First-principles data

Cl6Cs2IrLi (Fm-3m, cubic) | PET-MAD-S 1.6 (machine-learned potential) (remark: without LO-TO splitting) | top optical phonon 320 cm-1
wulfenite (lead molybdenum oxide) (I4_1/a, tetragonal), at p = 12 GPa | r2SCAN+rVV10+SOC | calculated band gap 2.07 eV
Ir3Mo (P6_3/mmc, hexagonal), +1.5% biaxial (0001) strain at constant perpendicular cell length | PBEsol | density of states within about 0.2 eV of the Fermi level 0.612 states/eV per atom | energy relative to the unstrained cell 16.50 meV/atom | mean in-plane stress, positive in tension 11.95 GPa
Ca2O3Sr (P-3m1, trigonal), at p = 6 GPa | r2SCAN | change in volume -4.879 %